Calculations on the reaction O(surface) + H2S(g) → S(surface) + H2O(g) on initially bare bixbyite In2O3(111), after replacing 3.4 O per nm² by S (surface unit cell of 1.78 nm²) with r2SCAN+rVV10 (remark: not checked against measurements) yield a mean reaction energy (from zero up to this coverage) of -1.19 eV and a mean reaction energy (from 1.7 per nm² up to this coverage) of -1.08 eV. With PBEsol ΔSCF on r2SCAN+rVV10 geometries, we obtain for a C atom (bonded to 3 H and Pt; 5.4 Å above the adsorbate-free surface's top heavy atom) of intact adsorbed Pt(MeCp)Me3 on Ir(111) surface with a 1/4 ML (2×2) oxygen overlayer in fcc hollow sites (θ = 0.98 nm⁻²) (remark: its lab check passed, but had no case like this; a charge-transfer final state, so the main line may lie higher) a core-level C 1s binding energy (from the Fermi level, calibrated to one measured line) of 284.16 eV. Calculations on a surface Ga atom (bonded to 4 N; 1.7 Å below the surface's top heavy atom; one of 6 alike) of GaN(10-10), with one NH2 on each top Ga and one H on each top N with r2SCAN on r2SCAN+rVV10 geometries yield a Bader charge of Ga (ground state) of 1.64 e and a Bader charge of Ga (with the core hole, counting its charge) of 1.97 e. With DFT (PBEsol), we obtain for Sc$_{5}$Rh$_{2}$In$_{4}$ [Pbam] (r²SCAN geometry, c < a < b setting) a mean Fermi velocity of 3.89 ×10⁵ m/s. Calculations on Mn at the Σ5 (001) twist grain boundary in fcc Cu (solute concentration at the boundary of 1 atom/0.64 nm²) with DFT (PBEsol) (remark: the same calculation in r2SCAN missed its lab check) yield a segregation energy from a substitutional site in bulk Cu (negative if bound) (most stable site) of -0.14 eV. Calculations on AuAl$_{2}$ (purple plague) [Fm$\bar{3}$m] (off-stoichiometric, +0.2 at.% Al) with r2SCAN + dilute-defect thermodynamics (remark: this method missed its lab check on diffusion in compounds) yield an effective activation energy at 300 °C of diffusion by the Al vacancy, formation plus migration of 3.13 eV, an effective activation energy at 300 °C of diffusion by the Au vacancy, formation plus migration of 3.17 eV, an effective activation energy at 300 °C of diffusion by the Al antisite-vacancy pair, formation plus migration of 2.72 eV, an effective activation energy at 300 °C of diffusion by the Au antisite-vacancy pair, formation plus migration of 5.73 eV, an effective activation energy at 300 °C of diffusion by the Al interstitial, formation plus migration of 2.27 eV and an effective activation energy at 300 °C of diffusion by the Au interstitial, formation plus migration of 3.82 eV. Calculations on MoF$_{6}$* on Si-terminated t-MoSi$_{2}$(112) with r2SCAN+rVV10//rev-vdW-DF2 (remark: the same calculation in rev-vdW-DF2 missed its lab check on binding energies) yield a harmonic free energy of adsorption at 10 Pa (200 °C) of -2.05 eV, a harmonic free energy of adsorption at 10 Pa (300 °C) of -1.83 eV and a harmonic free energy of adsorption at 10 Pa (400 °C) of -1.62 eV. With rev-vdW-DF2, we obtain for formation of cyclo[C(CCH$_{2}$)CHCH(O)CHCHCH]* and H* from cyclo[C(CHCH$_{2}$)CHCH(O)CHCHCH]* on the Mo(111) facet (remark: this method missed its lab check) an activation barrier from the adsorbed reactant of 0.79 eV. Calculations on one oxygen atom on suspended defect-free monolayer 1H-MoS$_{2}$ (TS geometry for crossing the membrane) with r2SCAN+rVV10 (remark: bonds of the sheet break open) yield a harmonic wavenumber of the guest with the sheet held still (highest mode) of 726 cm-1, a harmonic wavenumber of the guest with the sheet held still (2nd highest mode) of 479 cm-1 and a harmonic wavenumber of the guest with the sheet held still (3rd highest mode, negative if imaginary) of -249 cm-1. Calculations on a Zn atom (neighbours O at 1.88, 1.96, 1.97 and 2.02 Å; nearest metal Zn at 2.98 Å; 2.59 Å from the defect) at interstitial H (charge +1; as a hydroxyl; nearest metals Zn at 2.4 Å, In at 2.5 Å, Zn at 2.6 Å, In at 2.7 Å and Ga at 3.0 Å) in a-In–Ga–Zn–O with cation ratio In:Ga:Zn = 4:2:3 with r2SCAN meta-GGA (remark: such values missed their lab check; a learned potential made the glass) yield a quadrupole coupling C_Q of ⁶⁷Zn of -16.8 MHz and a field-gradient asymmetry η of 0.44. Calculations on a (001) rs-MgO/rs-BeO SL (P21 phase, 7/1 stacking of cation planes, no applied stress) with DD-PBE0 on r2SCAN+rVV10 geometries (remark: not checked against measurements; functionals give different space groups) yield a calculated band gap of 7.85 eV. Calculations on the reaction Hacac → acac* + H* (by O-H scission; Hacac = acetylacetone (enol)) on a-MoO$_{3}$ surface (4.1 OH nm⁻²) representing the native oxide of molybdenum (1.46 nm² surface unit cell, gas-phase pressure of 10 Pa) with transition-state theory on optB88-vdW//r2SCAN+rVV10 (remark: r2SCAN+rVV10 missed its lab check on sticking probabilities; a structure isn't fully relaxed; one patch of a glass that a learned potential made; the product can fall back, so it assumes a further step that takes 1 s; the product is barely a minimum; with estimated vibrations) yield a log10 of the net rate per site in s⁻¹, ignoring competing reactions (150 °C) of -6.6, a log10 of the net rate per site in s⁻¹, ignoring competing reactions (250 °C) of -8.1, a log10 of the net rate per site in s⁻¹, ignoring competing reactions (350 °C) of -9.2 and a log10 of the net rate per site in s⁻¹, ignoring competing reactions (450 °C) of -9.9. With r2SCAN+rVV10, we obtain for the band of the symmetric N-H stretch of weakly hydrogen-bonded NH2 bonded to Si (one mode per cell) at the reacting site before the step N-H* + SiMe3(NMe2) → N-SiMe3* + HNMe2 on α-cristobalite SiO$_{2}$(101) at a coverage of 4.9 NH$_{2}$ nm⁻² (1.6 nm² supercell) (remark: one of several forms of this termination) a mean length of the stretching bonds of 1.015 Å, a Cartesian force constant between the bond's two atoms (along the bond) of 40.8 eV/Å² and a hydrogen-bond length from H to N of 2.47 Å. With transition-state theory on r2SCAN+rVV10, we obtain for the reaction Cl* + MoO2Cl2 → MoO2Cl3* (bound by one of its O in the place of that Cl) on dimerized Si(100)-(2×1) surface saturated with one Cl atom per dimer atom (1.18 nm² surface unit cell, gas-phase pressure of 10 Pa) (remark: this method missed its lab check on sticking probabilities; the product can fall back, so it assumes a further step that takes 1 s; with estimated vibrations) a log10 of the net rate per site in s⁻¹, ignoring competing reactions (150 °C) of -10.2, a log10 of the net rate per site in s⁻¹, ignoring competing reactions (250 °C) of -11.0, a log10 of the net rate per site in s⁻¹, ignoring competing reactions (350 °C) of -11.4 and a log10 of the net rate per site in s⁻¹, ignoring competing reactions (450 °C) of -11.8. Calculations on an O atom (bonded to 1 In and 3 Zn at 1.95 to 2.12 Å) in a-In–Ga–Zn–O with cation ratio In:Ga:Zn = 1:3:2 (undefected host, quenched structure no. 7) with LAK on r2SCAN geometries (remark: such values missed their lab check; a learned potential made the glass; the sign means little, as η is near 1) yield a quadrupole coupling C_Q of ¹⁷O of 2.11 MHz. With r2SCAN+rVV10, we obtain for one He atom in non-crystalline HfSiO$_{4}$ (transition state at the bottleneck of one cell, in a ring of 2 Hf, 4 Si and 6 O atoms, centered 1.93 Å from the nearest atom of the unperturbed glass, shortest contact He–O 2.18 Å) (remark: a learned potential made the glass) a harmonic wavenumber of the guest with the glass held still (highest mode) of 590 cm-1 and a harmonic wavenumber of the guest with the glass held still (2nd highest mode) of 260 cm-1. Calculations on a C atom (in C4H10AlO; bonded to 3 H and C; one of 2 alike) of reacted AlMe2(OiPr) (split into C4H10AlO (on Ni and Si) and CH3 (on Si)) on bare NiSi(010), in the setting Pnma, whose b is the shortest axis (coverage 0.44 per nm²) with r2SCAN ΔSCF on r2SCAN+rVV10 geometries (remark: not checked against measurements; the thin slab distorts; the surface is metastable, as it has a lower form; other products may be lower) yield a core-level C 1s binding-energy shift (relative to C bonded to 3 H and C in gaseous AlMe2(OiPr), after adding the adsorbate-free surface's work function) of -0.59 eV, an initial-state part of the C 1s shift (relative to C bonded to 3 H and C in gaseous AlMe2(OiPr), after adding the adsorbate-free surface's work function) of 1.29 eV and a final-state (screening) part of the C 1s shift (relative to C bonded to 3 H and C in gaseous AlMe2(OiPr), after adding the adsorbate-free surface's work function) of -1.88 eV. With RPBE at r2SCAN's lattice, we obtain for a substitutional Mg impurity at the Si site complexed with a substitutional Mg impurity at the Si site in beta-silicon nitride (charge -2, C1 symmetry, local vibrational mode: the 2nd highest of 2 found about its light atoms, mostly of atoms other than the defect's Mg) (remark: the defect has a further local mode, which wasn't calculated; further local modes may be missing) a harmonic wavenumber of 1192 cm-1. Calculations on an O atom (neighbours Ga at 1.91 Å (which has 5 O), Zn at 1.99 Å (4 O), In at 2.17 Å (5 O), In at 2.30 Å (6 O)) in a-In–Ga–Zn–O with cation ratio In:Ga:Zn = 2:1:2 (sample 3, generated by quenching, no defect introduced, smeared by 1 eV, energy axis anchored to the peak position measured for ZnO) with LAK with a full core hole on r2SCAN geometries (remark: not checked against measurements; a learned potential made the glass) yield a peak cross-section of the O K-edge absorption (1st of 2 peaks) of 1.16 Mb and a peak cross-section of the O K-edge absorption (2nd of 2 peaks) of 0.94 Mb. With ωB97X-D3(BJ), we obtain for gaseous WCl5(OH)⁻ (doublet, anion of: pentachloro(hydroxo)tungsten) a Hirshfeld charge on the W atom of 0.48 e, a least positive Hirshfeld charge on one Cl atom of -0.33 e, a most positive Hirshfeld charge on one Cl atom of -0.22 e, a Hirshfeld charge on the hydroxo ligand of -0.11 e, a Hirshfeld spin population on the W atom of 0.78 and a lowest Hirshfeld spin population on one Cl atom of 0.00. Calculations on a free pair of neutral iron and strontium atoms (for the lowest-energy unrestricted determinant found) with scalar-relativistic LDA (remark: unlike r2SCAN's) yield a net number of unpaired spins (0.45 Å apart) of 2, a net number of unpaired spins (0.5 Å apart) of 0.00 and a net number of unpaired spins (1.5 Å apart) of 0.00. Calculations on the gas-phase ligand-exchange reaction TiI4 + Si2H6 → TiHI3 + SiH3SiH2I with r2SCAN-D4//ωB97X-D3(BJ) (remark: not checked against measurements) yield an activation enthalpy at 298 K (from separated reactants, singlet path) of 107.3 kJ/mol. With ωB97M-V/C-PCM//B3LYP-D4, we obtain for the aqueous cleavage of the In-O bond of In(OH)2(H2O)-OZn(OH)(H2O)2 (a cluster model of an oxide of In, Ga, Zn or Sn, such as IGZO or ITO) by water (3 further explicit waters, in pure water, hydrolysis) (remark: this method missed its lab check; the change with temperature is unreliable; the metal has fewer neighbors than in many solids, so may react far more easily than its film; the metal may hold too few waters; ωB97M-V's barriers on metals are below measured ones; forms with a further bridge, which can be much lower, were left out) a log10 of the Eyring rate per bond in s⁻¹ (80 °C, in pure water) of 5.8 and a log10 of the Eyring rate per bond in s⁻¹ (160 °C, in pure water) of 7.1. Calculations on the vacancy-mediated jump of one Si solute atom into an adjacent vacant Ru site in Ru (ruthenium) [P6$_{3}$/mmc] (2.64 Å hop along (0.33, 0.67, 0.5) in fractional coordinates) with r2SCAN meta-GGA (remark: not checked against measurements) yield an energy barrier of 0.62 eV.